Computed values

RPBE gives zinc solute at the Σ5 (310)[001] coincidence-site-lattice symmetric tilt boundary in bcc molybdenum (one solute atom per 0.78 nm²) (remark: the same calculation in r2SCAN missed its lab check) an energy change on moving the solute from a substitutional site in bulk Mo to the most stable segregation site of -0.30 eV.